We ran r2SCAN on a (1 1 0) slab of CoY<sub>3</sub>Te (space group No. 11) (thickness t = 10.4 Å) and found that its work function is 3.14 eV.